Calculated properties

Calculations on a neutral barium vacancy (V_Ba) (4-fold site) in tetragonal BiBa₅As₂ (No. 140) (32-atom cell, from the pure elements) with vdW-DF-cx (remark: doubtful: it includes the strain energy of another functional's geometry) yield a defect formation enthalpy ΔH_f of 1.5 eV. With r2SCAN+rVV10, we obtain for gallium replacing cobalt (Ga_Co) in rhombohedral CoMn₃V₂Si₂ (No. 160) (1 in 4) an energy of substitution of 2.1 eV. Calculations on orthorhombic ZnTeO₃ (No. 62) with MACE-MPA-0 (machine-learned potential) yield a G_Hill of 33.55 GPa, a Young's modulus E in the Hill approximation of 90.35 GPa, a Voigt-Reuss-Hill Poisson ratio ν_VRH of 0.346, a polycrystalline longitudinal sound velocity of 4.746 km s⁻¹, a polycrystalline transverse sound velocity of 2.300 km s⁻¹ and a θ_D^el of 330.5 K. Calculations on a neutral indium vacancy (V_In) (12-fold site) in hexagonal In₆Pt₄Ba (No. 187) (33-atom cell, from the pure elements) with PET-MAD-S 1.6 (machine-learned potential) yield a defect formation enthalpy ΔH_f of 1.7 eV. With HSE06+D3, we obtain for monoclinic ordered Hf₀.₈Zr₀.₂Se₂ (No. 12) an a of 6.481 Å, a lattice constant b of 18.72 Å, a lattice constant c of 6.325 Å, a crystal density of 6.904 g cm⁻³, a ⟨d_NN⟩ of 2.661 Å and a β angle of the conventional unit cell of 90.01 deg. With PET-MAD-S 1.6 (machine-learned potential), we obtain for a neutral antimony vacancy (V_Sb) (site 4 of 5) in triclinic In₇P₂Sb₅ (No. 1) (28-atom cell, from the pure elements) a defect formation enthalpy ΔH_f of 2.4 eV. With r2SCAN meta-GGA, we obtain for a (100) slab of Ni₈Pt₂Fe (about 12 Å thick (on the ordered crystal's own axes), with Mn for the outermost Pt) a calculated E_g of 0.0 eV. Calculations on the (100) surface of Rb4OBr2 (I4/mmm) (10.8 Å film) with PBEsol+D3 yield a calculated direct gap E_g,dir of 0.919 eV. Calculations on a neutral arsenic vacancy (V_As) (site 1 of 4) in rhombohedral AlGa₇P₄As₄ (No. 160) (48-atom cell) with r2SCAN meta-GGA yield an average nearest-neighbor outward relaxation at the defect site of -0.244 Å and a maximum host-atom displacement of 0.383 Å. Calculations on the (11-20) surface of trigonal AlLaSi₂ (No. 164) (8.3 Å film) with HISS+SOC yield a DOS within ~0.2 eV of E_F of 0.290 states/eV per atom. Calculations on the (10-10) surface of rhombohedral Cu₂CaSi (No. 166) (5.9 Å film) with SCAN+rVV10 yield a work function of 3.8 eV. With HISS+SOC, we obtain for the (11-20) surface of rhombohedral Bi₂CuCs₅ (No. 166) (6.4 Å film) a CBM depth below vacuum of 1.5 eV.